HSE06-D3(BJ)//r2SCAN+rVV10 gives the etch step (*O)3SiF + HF(g) + H2O(g) → (*O)2SiF2 + *OH + H2O(g) (HF breaking the Si-O back bond, with H2O as the proton's relay) on (101) face of α-cristobalite SiO2 carrying 4.9 NH2 per nm² (1.63 nm² supercell) (remark: not checked against measurements; a proton is already shared or passed in the adsorbed state; other bonds change too; the surface is metastable, as it has a lower form) a co-adsorption energy of both molecules before reaction (negative if bound) of -1.19 eV.
rev-vdW-DF2//r2SCAN+rVV10 gives the etch step (*N)2(*NH)Sn(NH2) + HF(g) + H2O(g) → (*N)2(*NH)SnF + H2O(g) + NH3(g) (HF replacing NH2, with H2O as the proton's relay; Sn in place of the reacting Si atom) on β-Si3N4(0001) with NH2 and NH coverages of 6.0 and 6.0 nm⁻² (1.50 nm² supercell) (remark: not checked against measurements; a proton is already shared or passed in the adsorbed state) a co-adsorption energy of both molecules before reaction (negative if bound) of -1.45 eV.
HSE06-D3(BJ)//r2SCAN+rVV10 gives the etch step (*Ge)2(*GeH)SiF + HF(g) + H2O(g) → (*Ge)(*GeH)SiF2 + *GeH + H2O(g) (HF breaking the Si-Ge back bond, with H2O as the proton's relay) on (100)-oriented Si0.5Ge0.5 with a 2×1 surface whose dimer atoms each carry one H (reacting Si: initial d(Si-F) = 1.61 Å, d(Si-Ge) = 2.38, 2.39, 2.45 Å, 2.39 Å bond broken, 1.22 nm² supercell) (remark: not checked against measurements; one random arrangement of the alloy) a co-adsorption energy of both molecules before reaction (negative if bound) of -0.81 eV, a reaction energy (from the separated reactants to the separated products) of -0.63 eV, a reaction energy (from the separated reactants to the adsorbed products, before desorption) of -0.94 eV and a desorption energy of the gaseous product of 0.31 eV.